DFT results

With r2SCAN+rVV10, we obtain for Y3RuBr3 [P21/m] an energy of formation of -1.4 eV/atom.
With r2SCAN+rVV10, we obtain for KLiInCl$_5$ [C2/c, no. 15] an energy of formation of -1.8 eV/atom.
With r2SCAN+rVV10, we obtain for Ag$_2$PoSe$_3$ [C2/c, no. 15] an energy of formation of -0.1 eV/atom.
With r2SCAN+U, we obtain for TlCu3Co4O12 [Im-3] an energy of formation of -0.9 eV/atom.
Calculations on MgHf$_2$Cu$_2$ [P4/mbm, no. 127] with r2SCAN yield an energy of formation of -0.1 eV/atom.
With r2SCAN, we obtain for Ag$_3$Au$_4$Ge [I4/mmm, no. 139] an energy of formation of 0.0 eV/atom.
Calculations on LiGeSbSe$_3$ [P3m1, no. 156] with r2SCAN yield an energy of formation of -0.5 eV/atom.
With r2SCAN, we obtain for Hf$_2$TiNi$_2$Pd$_2$As$_4$ [Pm, no. 6] an energy of formation of -0.8 eV/atom.